PET-MAD (a learned potential) gives B migration in the +1 charge state along the O–Si⁴⁺–O path at a thick, rough Si(001)/SiO2 interface (model C, around site 20, Si–O–Si angles 135° and 123°) an energy change in the hop of 0.270 eV and a migration barrier of 2.13 eV.
PET-MAD (a learned potential) predicts that oxygen on a monolayer of W on Ir on W(110) at +4% strain has a O adsorption energy at 1/4 ML of -5.58 eV, a O adsorption energy from 1/4 to 1/2 ML of -5.59 eV, a O adsorption energy from 1/2 to 1 ML of -4.21 eV and a upright O vibration at 1/4 ML of 404 cm⁻¹.
a tunnelling model on r2SCAN (VASP, relaxed) predicts that the As-doped a-Ni0.50Si0.50/Si contact (sample 4, dopant on Si site 3 in plane 2, with 4 Si neighbors) has a log10 of the contact resistivity in Ω cm² of -9.27.
HSE06 + SOC predicts that the B-doped a-Hf0.50Si0.50/Si contact (sample 1, dopant on Si site 2 in plane 4, with 4 Si neighbors) has a segregation energy from the bulk of -0.665 eV and a shift of the electron barrier of 0.968 eV.
a tunnelling model on r2SCAN (VASP, relaxed) predicts that Se_Si at the a-Ti0.50(Si,Ge)0.50/Si0.5Ge0.5 contact (sample 2, plane 4, site 1, neighbours: 1 Ge, 3 Si) has a log10 of the contact resistivity in Ω cm² of -9.42.
BEEF-vdW (VASP) predicts that O_ads on (110)-oriented Nb has a O adsorption energy at 1/4 ML of -4.72 eV, a change in work function at 1/4 ML of 0.00 eV and a upright O vibration at 1/4 ML of 463 cm⁻¹.
r2SCAN (VASP, four layers) predicts that O_ads on (0001)-oriented Ti has a O adsorption energy at 1/4 ML of -6.36 eV, a O adsorption energy from 1/4 to 1/2 ML of -6.05 eV, a O adsorption energy from 1/2 to 1 ML of -5.22 eV, a change in work function at 1/4 ML of -0.28 eV and a upright O vibration at 1/4 ML of 471 cm⁻¹.
PET-MAD (a learned potential) predicts that oxygen adsorbed on Re(0001) strained by +4.8% has a O adsorption energy at 1/4 ML of -5.24 eV, a O adsorption energy from 1/4 to 1/2 ML of -4.97 eV, a O adsorption energy from 1/2 to 1 ML of -4.06 eV and a upright O vibration at 1/4 ML of 516 cm⁻¹.
DFT-HSE06 predicts that As hopping along Si⁰-Si³⁺-O at a Si(001)/SiO2 interface, model A (entry 2: Si-Si 2.33 Å, Si-O-Si 124°) at -1.2% strain has a formation energy relative to the atom in crystalline Si of 1.92 eV and an energy change in the hop of 2.02 eV.
r2SCAN (VASP, relaxed) gives the tin impurity in a cavity of the amorphous Ti0.50Si0.50 overlayer at its contact with the silicon substrate (site 1, neighbouring 1 Ti and 8 Si, sample 1) a segregation energy from the bulk of 0.0291 eV, a shift of the electron barrier of -0.00376 eV and a volume added by the dopant of 16.7 Å³.
r2SCAN (VASP, relaxed) predicts that wide model 2 of the a-Ti0.50Si0.50/Si interface with As_Si in plane 5 (site 3, 4 Si in the first shell) has a segregation energy from the bulk of -0.141 eV, a shift of the electron barrier of -0.297 eV and a volume added by the dopant of -1.26 Å³.
PET-MAD (a learned potential) predicts that the Ru (10-13) grain boundary with C at interstitial site 1 has a segregation energy per defect of -0.978 eV and an excess volume of 0.264 Å.